Calculated properties

CN adlayer on the Si-terminated ZrSi2(021) surface (c < a < b), 0.92 nm² cell by rev-vdW-DF2 (remark: not checked against measurements; the surface itself rearranges; lies above a mixture of thinner and denser layers in rev-vdW-DF2) → adsorbate formation energy, averaged over all adsorbates at 7.6/nm², with respect to CH4(g), NH3(g) and H2(g) 2.36 eV, adsorbate formation energy, averaged over all adsorbates at 9.8/nm², with respect to CH4(g), NH3(g) and H2(g) 2.45 eV
gaseous Ni(OH)(acac)⁺, doublet, cation of: (acetylacetonato)(hydroxo)nickel by PBE0-D3(BJ)//ωB97X-D3(BJ) (remark: a ground state's spin is unsure) → E_el(quartet) − E_el(doublet) 0.04 eV
bare Ru(0001), MoO2Cl2 adsorbed on a full inhibitor layer of 3-hexyne (bound by hexyne → C6H9* + ½ H2; 3.2 per nm²), less one molecule per cell,, 1.57 nm² cell, gas at 10 Pa by transition-state theory on r²SCAN+rVV10 (remark: not checked against measurements; with estimated vibrations) → log10 of the equilibrium fractional coverage of the molecular (non-dissociated) precursor state at 400 °C, ignoring its reactions -9.1
SiHOCH(CH3)2* decomposition to SiOCH(CH3)2* + H* on the Si termination of C49-TiSi2(021) in the a < c < b cell setting by RPBE//rev-vdW-DF2 (remark: the surface itself rearranges; the top lies below the separated reactants or products) → barrier height from the adsorbed reactant to the transition state -0.12 eV